Compound, Space group, Case, Theory, E_surf [J/m²]
BiSr5S2F9, P4mm, (001) face, r²SCAN+rVV10, 0.43